formula, theory, remark, energy relative to an adatom on the pristine sheet (at its deepest site) [eV]
one S atom on free-standing graphene with a divacancy, HSE06-D3(BJ) on r2SCAN+rVV10 geometries, barely checked against measurements, -5.80